compound; space group; theory; result
Ta8W; I4/mmm; r2SCAN+rVV10; "surface energy γ of the lowest-energy face in its most stable termination 2.89 J m-2; work function Φ for the most stable facet and termination 4.99 eV"
tetragonal Mn3Al2Ge; P4/mmm; r²SCAN; "surface energy γ of the lowest-energy face in its most stable termination 0.85 J m-2; work function Φ for the most stable facet and termination 5.14 eV"
ScHf5N5; C2/m; r²SCAN; surface energy γ of the lowest-energy face in its most stable termination 1.68 J m-2
orthorhombic CeSb2 (cerium diantimonide); Cmce; r2SCAN+rVV10; "surface energy γ of the lowest-energy face in its most stable termination 0.59 J m-2; work function Φ for the most stable facet and termination 4.56 eV"
hexagonal AlHf3N2; P63/mmc; r²SCAN; "surface energy γ of the lowest-energy face in its most stable termination 1.81 J m-2; work function Φ for the most stable facet and termination 3.41 eV"
cubic PaTc2Al; Fm-3m; r²SCAN; "surface energy γ of the lowest-energy face in its most stable termination 1.44 J m-2; work function Φ for the most stable facet and termination 3.59 eV"
La3Zn2Sn2; Immm; r2SCAN+rVV10; "surface energy γ of the lowest-energy face in its most stable termination 0.74 J m-2; work function Φ for the most stable facet and termination 2.42 eV"
tetragonal UMg2Rh5; I4/mmm; r²SCAN; "surface energy γ of the lowest-energy face in its most stable termination 1.29 J m-2; work function Φ for the most stable facet and termination 3.13 eV"